DFT results

| Crystal | Space group | Case | Functional | Remark | Result |
|---|---|---|---|---|---|
| reaction HF + Ge(SiH3)4 → GeF(SiH3)3 + SiH4 in aqueous solution | - | 1 M in pure H2O, no dissociation, no explicit solvent waters | r2SCAN-D4/SMD//B3LYP-D4 | checked against only a few measurements; the continuum hydrates HF too weakly | ΔG_rxn at 25 °C -11.9 kJ/mol |
| elementary step CNH2* + * → CNH* + H* on Rh(111) | - | - | optB88-vdW//rev-vdW-DF2 | not checked against measurements | reaction energy relative to isolated adsorbed species, without coadsorbate interactions 0.38 eV |
| wurtzite-structure GaN with 33.3% of its cation sites occupied by Y | - | (0001)-oriented film at +1% biaxial strain, single Ga32Y16N48 special quasirandom structure | DFT-PBEsol | not checked against measurements | longitudinal bulk acoustic wave velocity along the c axis, open circuit 6.31 km s⁻¹ |
| gaseous W(NtBu) | - | name: (tert-butylimido)tungsten | ωB97M-V without VV10//ωB97X-D3(BJ) | - | dipole moment 0.77 D |
| W(110) (clean surface) | - | reaction [Cl]* + Hf(NMe2)4 → NMe2* + [Cl]Hf(NMe2)3 (Hf(NMe2)4 = tetrakis(dimethylamido)hafnium) at a full inhibitor layer of chlorotrimethylsilane (bound by SiMe3Cl → SiC3H9* + Cl*; 2.0 per nm²), cell footprint 1.48 nm², gas pressure set to 10 Pa | transition-state theory on rev-vdW-DF2//r2SCAN+rVV10 | not checked against measurements; from a constrained structure, not a true saddle; with estimated vibrations | log10 of the net turnover frequency in s⁻¹ at 150 °C, neglecting competing reactions -13.2; log10 of the net turnover frequency in s⁻¹ at 250 °C, neglecting competing reactions -12.0; log10 of the net turnover frequency in s⁻¹ at 350 °C, neglecting competing reactions -11.1 |
| the first transition state in the aqueous cleavage of the Si-N bond of Si(NH2)2F-NHSiH3 (a cluster model of silicon nitride) by water (helped by HF) | - | 3 further explicit waters, etchant at 1 mol/L, associative path; at this point: Si-O forms | B3LYP-D4/C-PCM | - | interatomic distance r(Si-N) for the bond to the departing group 1.693 Å; imaginary-mode frequency νi (magnitude) 92 cm^-1; bond-forming Si–O distance 2.450 Å; angle between the forming bond and the leaving-group bond 82 deg |
| beta′-AgZn | Pm-3m, No. 221 | cell and coordinates from the r²SCAN meta-GGA | LAK | - | G/A (ballistic) across (001) 0.908 ×10¹⁵ S/m²; G/A (ballistic) across (110) 0.891 ×10¹⁵ S/m²; G/A (ballistic) across (111) 0.945 ×10¹⁵ S/m² |
| amorphous In-Ga-Zn oxide (In:Ga:Zn = 10:1:1) | - | O atom (bonded to 4 In; 2.93 Å from the defect) at interstitial H (charge -1; as a hydroxyl; nearest metals Zn at 2.3 Å, Ga at 2.4 Å, In at 2.6 Å, In at 2.6 Å and In at 2.9 Å) | HSE06 on r2SCAN geometries | such values missed their lab check; a learned potential made the glass; it may ionize in a larger cell; metals trap two of the electrons, and in HSE06 such forms are almost never as stable as charge +1; includes a lasting rearrangement of the glass | ¹⁷O quadrupolar coupling constant C_Q -1.80 MHz |